First-principles data

HSE06@PBE predicts that Ge2Si (#2) has a theoretical maximum bandgap in the neighbourhood of the Fermi energy of 0.889 eV and a theoretical E_LUMO − E_HOMO of 0.889 eV.
rev-vdW-DF2 predicts that the (100) surface of Ta2Se (#129) (6.7 Å slab) has an average DOS within approximately ±0.2 eV of the Fermi level of 0.931 states/eV per atom.
DFT (PBEsol) predicts that the (110) surface of TiNbRu2 (#123) (8.7 Å slab) has a work function of 4.2 eV.
DFT (PBE) predicts that Na replacing Li (3-fold site) in Li2HfWO6 (#146) (1 in every 8 substituted) has a unit cell dimension a of 5.272 Å, a length of lattice vector c of 13.90 Å, a doped-site bond distance d_avg, averaged over the 3 nearest neighbours of 2.197 Å and a change in cell volume per atom of 2.190 %.
DFT (PBEsol) gives a neutral Si vacancy (site 2 of 6) in ordered Sn0.4Si0.6 (#160) (30-atom supercell) a mean outward displacement of first-shell atoms from the defect site of -0.386 Å and a max. displacement of host atoms of 0.491 Å.
r2SCAN meta-GGA predicts that V substituting for Ti in TiGeO4 (C2/c) (1 in 4) has a unit cell dimension a of 6.639 Å, a cell parameter along the b axis of 10.15 Å, a length of lattice vector c of 4.705 Å, a doped-site bond distance d_avg, averaged over the 8 nearest neighbours of 2.081 Å and a change in cell volume per atom of -1.221 %.
DFT (PBE) gives the (100) surface of CaMgH4 (P21/m) (5.8 Å film) a separation of the film's two opposite outermost atomic planes of 7.024 Å and a shortest nearest-neighbor distance of 1.785 Å.
DFT (PBEsol) gives Si2CGe (#8) a unit cell dimension a of 17.90 Å, a cell parameter along the b axis of 3.393 Å and a length of lattice vector c of 6.214 Å.
SevenNet-0 (machine-learned potential) predicts that the (110) surface of CoRuAl2 (#123) (4.1 Å slab) has a surface formation energy of 2.2 J/m^2.
SCAN gives C replacing As (site 2 of 5) in In3Ga3PAs5 (#156) (20% C doping) (remark: doubtful) a net μ_spin per cell of 0.189 μ_B and a highest spin magnetic moment among all atomic sites of 0.032 μ_B.
DFT (PBEsol) predicts that Pb2NbTiO6 (#25) has an average DOS within approximately ±0.4 eV of the Fermi level of 0.250 states/eV per atom.
PBE+D3(BJ) predicts that HfSnS2Se2 (#10) has a bulk modulus of 36 GPa.